The (001) surface of TaAs2 (I4/mmm) (8.5 Å film) was studied in r2SCAN+SOC, where its work function equals 4.90 eV.